Ca3Tl2Pb (space group Cmmm) by DFT-r2SCAN → formation enthalpy -0.57 eV per atom
VMoNiIr (space group Pmmm) by DFT-r2SCAN → interband ε$_{2}$ averaged over 800–2500 nm 51
Tc1 Zn2 Zr3 (space group P4/mmm, #123) by DFT-r2SCAN → Fermi-level density of states 0.55 per eV per atom
triclinic NaNdP$_{2}$S$_{6}$ (space group P-1) by r2SCAN shifted to the HSE06 gap → principal refractive index at 589 nm (46° from b) 2.26, refractive index at 589 nm in a direction 36° from the a axis 2.35, n (λ = 589 nm, E at 36° to c) 2.47
KCaLaCl6 (space group P-31c) by r2SCAN+rVV10 → principal EFG component V$_{zz}$ at the Cl site -2.78 ×10²¹ V/m², EFG asymmetry parameter η at the Cl site 0.19, modulus of the chlorine nuclear quadrupole coupling e²Qq/h 5.49 MHz, maximum chlorine nuclear quadrupole resonance (NQR) frequency 2.76 MHz
monoclinic C$_{2}$H$_{7}$N (space group P2$_{1}$/c) by r2SCAN+rVV10 → pressure derivative of the band gap 341 meV/GPa, calculated band gap volume deformation potential -3.56 eV, calculated dE_g^dir/d ln V -3.51 eV, bulk modulus B 10.4 GPa
trigonal Cs$_{2}$PtHgH$_{6}$ (space group P-3m1) by DFT-r2SCAN → energy above hull (E$_{hull}$) 74 meV per atom, cohesive energy 2.51 eV per atom, mass density 4.36 g/cm3, E$_{form}$ (SOC) -0.349 eV per atom
hexagonal LuNbN$_{2}$ (space group P6$_{3}$/mmc) by DFT-r2SCAN → volume per atom 11.7 A^3/atom
monoclinic Ca$_{2}$Fe$_{3}$B$_{5}$ (space group C2) by DFT-r2SCAN (remark: metallic, and in good metals electrons carry most of the heat) → ratio of bulk to shear moduli (K/G) 1.76, longitudinal sound velocity v$_{L}$ 7.17 km s⁻¹, speed of sound (transverse waves) 4.08 km s⁻¹, v$_{m}$ 4.53 km s⁻¹, Debye characteristic temperature 588 K, lower limit of lattice thermal conductivity 1.6 W/(m K)
Ba6PdSb2N (space group P21/c) by r2SCAN+rVV10 → volume per atom 37.1 A^3/atom
hexagonal Gd$_{2}$RuAl$_{3}$ (space group P6$_{3}$/mmc) by DFT-r2SCAN → principal EFG component V$_{zz}$ at the Gd site 9.13 ×10²¹ V/m², EFG asymmetry parameter η at the Gd site 0.00, modulus of the gadolinium nuclear quadrupole coupling e²Qq/h 280 MHz, maximum gadolinium nuclear quadrupole resonance (NQR) frequency 140 MHz, principal EFG component V$_{zz}$ at the Ru site 0.75 ×10²¹ V/m², EFG asymmetry parameter η at the Ru site 0.00
tetragonal VFe$_{4}$ (space group I4/m) by DFT-r2SCAN → R(450 nm) 51 %, R(550 nm) 54 %, R(633 nm) 52 %, R(650 nm) 52 %
tetragonal K$_{4}$Ag$_{3}$F$_{10}$ (space group I4/mmm) by DFT-r2SCAN → average net Bader charge per K atom 0.91 e, average net Bader charge per Ag atom 1.21 e, average net Bader charge per F atom -0.73 e
Rb5LiSb2 (space group P63/mmc) by r2SCAN+rVV10 → Rb 4p orbital occupancy per atom 6.0, band center ε_4p − E$_{VBM}$ of occupied Rb states -12.17 eV, Sb 5s orbital occupancy per atom 1.8, band center ε_5s − E$_{VBM}$ of occupied Sb states -7.39 eV, Sb 5p orbital occupancy per atom 4.7, band center ε_5p − E$_{VBM}$ of occupied Sb states -0.49 eV
Zr6RuAs2 (space group P-62m) by DFT-r2SCAN → volume-specific absorption cross-section σ$_{abs}$/V of a small sphere in H₂O (400–700 nm) 14 μm²/μm³, volume-specific absorption cross-section σ$_{abs}$/V of a small sphere in H₂O (700–1350 nm) 4.2 μm²/μm³
tetragonal Mg$_{3}$Ag$_{12}$Zn (space group P4/mmm) by DFT-r2SCAN → wavelength at the reflectance minimum 450 nm, reflectivity at the bottom of the spectral dip 52 %
monoclinic CaPu$_{2}$B$_{10}$O$_{19}$ (space group C2) by r2SCAN+U → formation enthalpy -2.95 eV per atom
monoclinic Cs$_{2}$Sc$_{2}$ZrTe$_{6}$ (space group C2/m) by r2SCAN + spin-orbit coupling → E$_{g}$ (r2SCAN+SOC) 0.38 eV
monoclinic Mg$_{2}$VWO$_{6}$ (space group P2$_{1}$/c) by r2SCAN+U → Bader volume averaged over Mg sites 5.0 Å^3, Bader volume averaged over V sites 7.9 Å^3, Bader volume averaged over W sites 9.5 Å^3, Bader volume averaged over O sites 12.5 Å^3
trigonal PtTeSe (space group P3m1) by r2SCAN+rVV10 → G-modulus 35.4 GPa, Young's modulus 88.4 GPa, Poisson ratio (ν) 0.25, mass density 9.82 g/cm3, bulk modulus B 45.1 GPa, universal elastic anisotropy index 3.1
C16H13FN2O6 (space group P21) by r2SCAN+rVV10 → C 2p orbital occupancy per atom 2.5, band center ε_2p − E$_{VBM}$ of occupied C states -4.84 eV, H 1s orbital occupancy per atom 0.7, band center ε_1s − E$_{VBM}$ of occupied H states -5.44 eV, O 2p orbital occupancy per atom 4.5, band center ε_2p − E$_{VBM}$ of occupied O states -3.29 eV
tetragonal TiNbNiAu (space group P4mm) by DFT-r2SCAN → Fermi-level density of states 0.50 per eV per atom
orthorhombic ScMgZnSn (space group Pmmm) by DFT-r2SCAN → interband ε$_{2}$ averaged over 800–2500 nm 21
monoclinic MgV$_{2}$(PO$_{4}$)$_{2}$ (space group C2/c) by DFT-HSE06 → calculated electronic band gap 3.18 eV